LiGd2MoO6 [P-1] by r²SCAN → maximum magnetic moment on an individual atom 6.85 Bohr magnetons, magnetization 0.00 T, energy of the lowest non-ferromagnetic order relative to the ferromagnetic state -3 meV per magnetic atom
LiGdO2 [P21/c] by r²SCAN → maximum magnetic moment on an individual atom 6.83 Bohr magnetons, magnetization 0.00 T, energy of the lowest non-ferromagnetic order relative to the ferromagnetic state -2.6 meV per magnetic atom
Mn3Fe8SiS16 [P-4m2] by r²SCAN → maximum magnetic moment on an individual atom 3.85 Bohr magnetons, magnetization 0.53 T, absolute DOS spin polarization at E_F 99 %, energy of the lowest non-ferromagnetic order relative to the ferromagnetic state -221 meV per magnetic atom
Mn2TaO3F3 [P21] by r2SCAN+U → maximum magnetic moment on an individual atom 4.16 Bohr magnetons, magnetization 0.00 T, energy of the lowest non-ferromagnetic order relative to the ferromagnetic state -19.2 meV per magnetic atom
TlSr2NiO5 [P4/mmm] by r²SCAN → maximum magnetic moment on an individual atom 1.06 Bohr magnetons, magnetization 0.00 T, absolute DOS spin polarization at E_F 0.0 %, energy of the lowest non-ferromagnetic order relative to the ferromagnetic state -6 meV per magnetic atom
MnFeS2 [I-42d] by r²SCAN → maximum magnetic moment on an individual atom 4.07 Bohr magnetons, magnetization 0.15 T, energy of the lowest non-ferromagnetic order relative to the ferromagnetic state -243 meV per magnetic atom
MnPtF6 [R-3] by r2SCAN+U → maximum magnetic moment on an individual atom 4.20 Bohr magnetons, magnetization 0.00 T, energy of the lowest non-ferromagnetic order relative to the ferromagnetic state -5.9 meV per magnetic atom
Mn4Au5Sn4 [P-43m] by r²SCAN → maximum magnetic moment on an individual atom 4.27 Bohr magnetons, magnetization 0.75 T, absolute DOS spin polarization at E_F 24 %, energy of the lowest non-ferromagnetic order relative to the ferromagnetic state 57 meV per magnetic atom
K2Ba2Cu3F12 [C2/m] by GGA-PBE → maximum magnetic moment on an individual atom 0.72 Bohr magnetons, magnetization 0.12 T, energy of the lowest non-ferromagnetic order relative to the ferromagnetic state 9 meV per magnetic atom
GaMoO3 [R-3] by r2SCAN+U+rVV10 → maximum magnetic moment on an individual atom 1.68 Bohr magnetons, magnetization 0.00 T
TiMnP [Pnma] by GGA-PBE → maximum magnetic moment on an individual atom 1.71 Bohr magnetons, magnetization 0.54 T, absolute DOS spin polarization at E_F 7 %, energy of the lowest non-ferromagnetic order relative to the ferromagnetic state 20 meV per magnetic atom
BaMn2AsP [I4mm] by r²SCAN → maximum magnetic moment on an individual atom 3.80 Bohr magnetons, magnetization 0.00 T, energy of the lowest non-ferromagnetic order relative to the ferromagnetic state -480 meV per magnetic atom
CrTiO3 [Cmmm] by r2SCAN+U → maximum magnetic moment on an individual atom 3.19 Bohr magnetons, magnetization 0.00 T, energy of the lowest non-ferromagnetic order relative to the ferromagnetic state -174 meV per magnetic atom
K3FeF6 [Fm-3m] by r2SCAN+U (remark: the magnetic order is undecided) → maximum magnetic moment on an individual atom 4.09 Bohr magnetons, magnetization 0.00 T, energy of the lowest non-ferromagnetic order relative to the ferromagnetic state 0.0 meV per magnetic atom
BaTi2As2O [P4/mmm] by r²SCAN → maximum magnetic moment on an individual atom 0.51 Bohr magnetons, magnetization 0.00 T, absolute DOS spin polarization at E_F 0.0 %, energy of the lowest non-ferromagnetic order relative to the ferromagnetic state -42 meV per magnetic atom
Hf3Fe2H8 [Cmmm] by r²SCAN → maximum magnetic moment on an individual atom 1.62 Bohr magnetons, magnetization 0.00 T, absolute DOS spin polarization at E_F 0.0 %, energy of the lowest non-ferromagnetic order relative to the ferromagnetic state -90 meV per magnetic atom